{"formula": "Y2RuIr3P4", "sg": "P-4m2", "xc": "DFT (r2SCAN)", "mean Bader effective charge Q_B of Y [e]": 1.79, "mean Bader effective charge Q_B of Ru [e]": -0.19, "mean Bader effective charge Q_B of Ir [e]": -0.78, "mean Bader effective charge Q_B of P [e]": -0.26}
{"formula": "RuI2Br", "sg": "Amm2, No. 38", "xc": "r²SCAN+rVV10", "total solar absorptance of an opaque surface [%]": 70, "luminous transmittance T_lum for a 10 nm thin film [%]": 48, "hyperbolic window width [eV]": 0.00, "interband ε_2 averaged over 800–2500 nm": 2.3}
{"formula": "C13H18BF4NO2", "sg": "P21", "xc": "hybrid DFT (HSE06)", "calculated smallest direct band-gap energy E_g,dir [eV]": 5.40, "calculated E_g^SOC [eV]": 5.37}
{"formula": "SrCuSn6", "sg": "P4/mmm, No. 123", "xc": "DFT (r2SCAN)", "CIE 1976 lightness": 87, "a* (CIELAB colour)": 0.00, "b* (CIELAB color)": 2, "chroma C*": 2}
{"formula": "CoGeOSe", "sg": "Pca21, No. 29", "xc": "DFT (r2SCAN)", "V_zz(Se) [×10²¹ V/m²]": 8.45, "Se-site field-gradient asymmetry parameter": 0.65}
{"formula": "tetragonal BiOI", "sg": "P4/nmm, No. 129", "xc": "DFT (r2SCAN)", "non-SOC r2SCAN band gap [eV]": 1.93, "experimental value": "band gap 1.89 eV (298 K, indirect, optical absorption)"}
{"formula": "YZnTe2", "sg": "Amm2, No. 38", "xc": "r²SCAN+rVV10", "luminous transmittance T_lum for a 10 nm thin film [%]": 42, "hyperbolic window width [eV]": 0.94, "interband ε_2 averaged over 800–2500 nm": 0.42}
{"formula": "La3SiTe2", "sg": "Immm, No. 71", "xc": "r²SCAN+rVV10", "CIE 1976 lightness": 63, "a* (CIELAB colour)": -2, "b* (CIELAB color)": -1, "chroma C*": 2}
{"formula": "SrNi2SnSb", "sg": "P4/nmm", "xc": "DFT (r2SCAN)", "n(Sb 5s) per atom summed over filled states": 1.7, "band center ε_5s − E_F of occupied Sb states [eV]": -9.96, "n(Sb 5p) per atom summed over filled states": 4.0, "band center ε_5p − E_F of occupied Sb states [eV]": -3.41}
{"formula": "LiMg2In3", "sg": "Cmmm", "xc": "DFT (r2SCAN)", "mean atomic volume [Å³/atom]": 21.9}
{"formula": "Bi4Sb2S9", "sg": "C2/c, No. 15", "xc": "r²SCAN+rVV10", "11 component of the elastic stiffness tensor in Voigt notation [GPa]": 39.8, "12 component of the elastic stiffness tensor in Voigt notation [GPa]": 17.9, "13 component of the elastic stiffness tensor in Voigt notation [GPa]": 23.4, "22 component of the elastic stiffness tensor in Voigt notation [GPa]": 31.4, "23 component of the elastic stiffness tensor in Voigt notation [GPa]": 22.5, "33 component of the elastic stiffness tensor in Voigt notation [GPa]": 31.7}
{"formula": "Mg3Ga2", "sg": "R-3c, No. 167", "xc": "DFT (r2SCAN)", "mean atomic volume [Å³/atom]": 20.2}
{"formula": "FeSi-type RhSn", "xc": "DFT (r2SCAN)", "unscreened Drude plasma energy [eV]": 1.89, "lowest volume plasmon energy E_p [eV]": 16.26, "total solar absorptance of an opaque surface [%]": 49, "luminous transmittance T_lum for a 10 nm thin film [%]": 19, "interband ε_2 averaged over 800–2500 nm": 29}
{"formula": "CaMg14FeO16", "sg": "Pmmm, No. 47", "xc": "r²SCAN+U", "effective hole mass parallel to a [m0]": 9.5, "m*_h,∥c [m0]": 35}
{"formula": "Sc2Mn3Co", "sg": "C2/m, No. 12", "xc": "DFT (r2SCAN)", "net spin moment [Bohr magnetons per atom]": 0.39}
{"formula": "PbTiO3", "sg": "C2/c", "xc": "DFT (r2SCAN)", "E_hull [meV/atom]": 44, "cohesive energy of the solid [eV per atom]": 5.71, "crystallographic density D_x [g/cm³]": 6.34, "E_form (SOC) [eV per atom]": -2.443, "experimental value": "PbTiO3 (P4mm): density 7.9 g/cm³ (single crystal); PbTiO3 (distorted CaTiO3 type, P4mm): formation enthalpy -286.5 kcal/mol (298 K)"}